Task: estimate the rev-vdW-DF2 result for the band of the scissor of GeH2 bonded to two Si (one mode per cell) at the reacting site before the step H* + H* → H2(g) (with one atom from each of two neighbouring top atoms that aren't dimerised (SiH-H and GeH-H); each site atom also has an outer H) on H-passivated Si(001)-2×1 (supercell cross-section 2.4 nm²) (remark: not checked against measurements).
Answer: infrared intensity (per cell, field normal to the surface) 6.8 km/mol